Computed values

## rhombohedral Fe1 O2 Tl1 [R32]
r²SCAN+U results
density: 7.52 g/cm³

## tetragonal Be1 Cl4 Mn1 [I-4]
r²SCAN+U+rVV10 results
density: 2.43 g/cm³
energy above competing phases: 52 meV/atom

## tetragonal BaNi2As2 [I4/mmm]
r2SCAN results
density: 6.70 g/cm³

## rhombohedral Cu1 Gd2 Na1 S4 [R3m]
PBE results
density: 4.94 g/cm³
energy above competing phases: 18 meV/atom
cohesive energy: 4.64 eV/atom

## Na2Ni5Co2O14 [P-3]
r²SCAN+rVV10 results
density: 5.02 g/cm³
energy above competing phases: 63 meV/atom
cohesive energy: 4.50 eV/atom

## Tl2CuNbS4 [Fddd]
r²SCAN+rVV10 results
density: 5.68 g/cm³
energy above competing phases: 7 meV/atom
cohesive energy: 4.24 eV/atom

## monoclinic Cu2 Fe1 Ga1 S4 [C2]
r²SCAN+rVV10 results
density: 4.37 g/cm³
energy above competing phases: 1 meV/atom
cohesive energy: 4.19 eV/atom

## trigonal K2 O4 S1 [P-3m1]
r²SCAN+rVV10 results
density: 2.66 g/cm³
energy above competing phases: 32 meV/atom
cohesive energy: 4.40 eV/atom
expt.: K2 O4 S1 (Pnma): density 2.662 g/cm³ (specific gravity)

## BaLaCo2O6 [P4/nmm]
r2SCAN results
density: 6.98 g/cm³
energy above competing phases: 49 meV/atom
cohesive energy: 5.49 eV/atom

## orthorhombic Bi1 Ca2 O6 V1 [Cmc21]
r2SCAN results
density: 4.93 g/cm³
energy above competing phases: -40 meV/atom
cohesive energy: 5.52 eV/atom

## tetragonal Se1 Si1 Th1 [I4/mmm]
r2SCAN results
density: 7.92 g/cm³
energy above competing phases: -22 meV/atom
cohesive energy: 5.73 eV/atom
states at Fermi level: 0.13 per eV per atom
expt.: Se1 Si1 Th1 (tetragonal, P4/nmm): density 7.99 g/cm³ (X-ray density)

## PtAl [Fm-3m]
r2SCAN results
density: 11.15 g/cm³
cohesive energy: 5.25 eV/atom
states at Fermi level: 0.349 per eV per atom
expt.: PtAl (P213): density 12.8 g/cm³ (X-ray)